First-principles data

Formula; Space group; System; Method; Band gap E_g used in the calculation (HSE06 including spin–orbit interaction, overlap counted as negative) [eV]
LaScNi2Bi2; P-4m2; temperature: 300, bands: hse06, doping: 20; r2SCAN's bands fitted to HSE06's (with spin-orbit coupling); 0.19
delafossite AgAlO2; No. 166; temperature: 600, bands: hse06, doping: 21; r2SCAN's bands fitted to HSE06's (with spin-orbit coupling); 2.79
Ag3 Cu1 Si2 Te6; No. 1; temperature: 300, bands: hse06, doping: 19; r2SCAN's bands fitted to HSE06's (with spin-orbit coupling); 0.85
RbSn3Sb3; Pnma; temperature: 900, bands: hse06, doping: 19; r2SCAN's bands fitted to HSE06's (with spin-orbit coupling); 0.82
Cu2HgSnTe4; I-4; -; r2SCAN's bands fitted to HSE06's (with spin-orbit coupling); 0.17
Ag1 Ca2 H6 Re1; No. 225; temperature: 600, bands: hse06, doping: 21; r2SCAN's bands fitted to HSE06's (with spin-orbit coupling); 1.78
Ca1 O2 Sr1; No. 166; temperature: 600, bands: hse06, doping: 21; r2SCAN's bands fitted to HSE06's (with spin-orbit coupling); 4.92
Hf4Te3Se5; P3m1; temperature: 300, bands: hse06, doping: 20; r2SCAN's bands fitted to HSE06's (with spin-orbit coupling); 0.26
pyrite-type MgTe2; -; temperature: 600, bands: hse06, doping: 21; r2SCAN's bands fitted to HSE06's (with spin-orbit coupling); 1.81
As1 K2 S4 Sb1; No. 7; temperature: 600, bands: hse06, doping: 21; r2SCAN's bands fitted to HSE06's (with spin-orbit coupling); 2.47
Pb1 Ra1 Sr2 Te4; No. 47; temperature: 600, bands: hse06, doping: 21; r2SCAN's bands fitted to HSE06's (with spin-orbit coupling); 1.75
P4 Se3; No. 11; -; r2SCAN's bands fitted to HSE06's (with spin-orbit coupling); 2.56